Simulation summary

Task: estimate the r2SCAN+rVV10 result for BaMoWO6 (P312) (remark: doubtful: it includes the strain energy of another functional's geometry).
Answer: mixing energy relative to BaW2O6 and BaMo2O6 in the C2/m structure 31.70 meV per atom